| Crystal | Symmetry | Case | Method | Remark | Result | measured |
|---|---|---|---|---|---|---|
| marcasite-type ruthenium ditelluride(100) surface | - | 13.4 Å thick | PBEsol | doubtful: it includes the strain energy of another functional's geometry | surface energy per unit area 1.54 J m-2 | - |
| alpha-cristobalite-like carbon dioxide | P4$_1$2$_1$2, #92 | point defect $\mathrm{B_{C}}$, 12.5% B substitution | PBEsol | - | lattice constant a 4.083 Å; cell parameter along the c axis 5.575 Å; avg. dopant–NN distance (4 neighbors) 1.461 Å; change in average atomic volume 2.549 % | - |
| ordered GaTe$_{0.5}$Se$_{0.5}$ | - | freestanding sheet | BLYP | - | E$_{mix}$ (reference: GaTe and GaSe sheets of the same type) 10.70 meV/atom | - |
| elemental silver (Ag) | - | (111) slab, 16.8 Å thick | LDA | doubtful: it includes the strain energy of another functional's geometry | surface energy per unit area 1.13 J m-2 | Ag (Fm-3m): mean surface energy = 1.13 J/m² (solid-vapor interface) |
| PrH3O3 | P63/m | - | r2SCAN | - | largest single-site spin moment (m$_{max}$) 1.840 μ_B | - |
| AlAg | - | slab cut parallel to the (11$\bar{2}$0) plane, ca. 9 Å thick, outermost aluminum exchanged for tin | revPBE+D3 | - | E$_{vac}$ − E$_F$ 3.91 eV | - |
| MoNbCN | P3m1, #156 | - | PBEsol | - | lattice constant a 2.903 Å; cell parameter along the c axis 5.742 Å | - |
| rammelsbergite (nickel diarsenide) | Pnnm, #58 | (100) slab, 11.8 Å thick | PBE | - | E$_{vac}$ − E$_F$ 4.72 eV | - |
| zinc-blende cadmium(II) oxide | - | - | SevenNet-l3i5 (machine-learned potential) | - | bulk elastic modulus 100 GPa | CdO (halite, Fm-3m): bulk modulus = 148 GPa (static compression) |
| alpha-GeTe | R3m | neutral Ge vacancy, under -1.5% of biaxial strain in the (0001) plane, 32-atom cell, Ge-rich | r2SCAN | doubtful: it includes the strain energy of another functional's geometry | E$_{form}$ 0.03 eV | - |
| titanium monosilicide (TiSi) | Cmmm, #65 | (100) slab, 5.5 Å thick | LDA | doubtful: it includes the strain energy of another functional's geometry | surface energy per unit area 2.04 J m-2 | - |
| CSi$_7$ | P$\bar{4}$m2, #115 | point defect $\mathrm{V_{C}}^{0}$, simulation box of 32 atoms | SCAN | - | density of states within about 0.4 eV of the Fermi energy 0.071 states/eV per atom | - |
| InNi$_2$Sb(100) surface | Pmn2$_1$, #31 | 7.7 Å thick | PBEsol | - | E$_{vac}$ − E$_F$ 4.56 eV | - |
| calcium acetylide (CaC$_2$) | Cmcm, #63 | - | rSCAN | - | density of states within about 0.2 eV of the Fermi energy 0.181 states/eV per atom | - |
| Pb$_2$Si$_2$Ge$_3$C | Fmm2, #42 | - | PBEsol | - | D$_{calc}$ 6.504 g/cm^3; average nearest-neighbor distance 2.204 Å; lattice constant a 7.287 Å; cell parameter along the b axis 8.126 Å; cell parameter along the c axis 12.08 Å; mean Ge–neighbor distance (4 nearest neighbors) 2.595 Å | - |
| scheelite-type strontium molybdate | - | point defect $\mathrm{V_{Sr}}^{0}$, simulation box of 24 atoms | r2SCAN | - | calculated widest DOS gap near the Fermi level E$_F$ 3.098 eV; calculated HOMO-LUMO energy gap ΔE$_{HL}$ 0.726 eV | - |
| ordered Ge$_{0.5}$Si$_{0.5}$P | Cm, #8 | - | PBEsol+D3 | doubtful: it includes the strain energy of another functional's geometry | enthalpy of formation -0.08 eV per atom | - |
| Si$_2$GeN$_4$ | P2$_1$/m, #11 | point defect $\mathrm{Ge_{Si}}^{0}$ (site 1 of 2), 28-atom simulation cell, with respect to the elemental phases | PBE | - | E$_{form}$ 2.57 eV | - |
| ordered Ge$_{1.5}$Si$_{1.5}$N$_4$ | R$\bar{3}$m, #166 | point defect $\mathrm{V_{Si}}^{0}$, simulation box of 28 atoms | PBE+D3(BJ) | doubtful: the moment doesn't fit the electron count, so bands are partly filled on this k-mesh | total spin moment per cell 1.393 μ_B; largest single-site spin moment (m$_{max}$) 0.208 μ_B | - |
| MgSc4CdAl2 | R-3m | Li substituting for Mg, 1 in 4 | LDA | - | density of states within about 0.4 eV of the Fermi energy 0.714 states/eV per atom | - |
| RhIrSr$_2$Ba$_2$O$_8$ | Amm2, #38 | - | LDA | doubtful: it includes the strain energy of another functional's geometry | enthalpy of formation -2.42 eV per atom | - |
| ordered ScIn$_{0.5}$Al$_{0.5}$O$_3$ | R3, #146 | point defect $\mathrm{V_{In}}^{0}$, simulation box of 40 atoms | HSE06 | - | calculated widest DOS gap near the Fermi level E$_F$ 3.407 eV; calculated HOMO-LUMO energy gap ΔE$_{HL}$ 1.988 eV; total spin moment per cell 3 μ_B; largest single-site spin moment (m$_{max}$) 0.592 μ_B | - |
| ordered TaW$_{0.5}$Mo$_{0.5}$P$_2$ | Cm, #8 | point defect $\mathrm{Mo_{Ta}}^{0}$ (site 1 of 2), simulation box of 24 atoms | r2SCAN | - | density of states within about 0.4 eV of the Fermi energy 0.425 states/eV per atom | - |
| yttrium tetraboride (YB$_4$) | P4/mbm, #127 | point defect $\mathrm{C_{B}}$ (site 2 of 3), 1 out of 32 | SevenNet-0 (machine-learned potential) | - | substitution energy 1.35 eV | - |